Formula & Space group & System & Functional & Remark & Isotropic ²⁷Al HFCC [MHz] & ²⁷Al anisotropic hyperfine constant b (A∥ = a + 2b) [MHz] \\
\hline
wurtzite AlN & P63mc & interstitial C, charge +1, spin 1/2, about Cs symmetry, nucleus: Al with 4 N at 1.86 to 1.90 Å, 4.46 Å from the atom with the most spin, mean of 2 alike & DD-PBE0 on HSE06 geometries & the isotropic part lacks core polarization & 6.35 & 0.53 \\